{"compound": "Gd–Si co-doped polar o-phase Hf0.5Zr0.5O2 (Pca2_1) with Gd on 6.25% and Si on 3.12% of cation sites, compensated by vacancies on 1.56% of O sites", "system": "zero external stress, random alloy modelled by one Zr15Hf14Gd2SiO63 SQS", "method": "r²SCAN+rVV10", "mean Born charge of gadolinium [e]": 4.06, "mean Born charge of hafnium [e]": 5.22, "mean Born charge of zirconium [e]": 5.30, "mean Born charge of silicon [e]": 3.86, "mean Born charge of oxygen [e]": -2.61}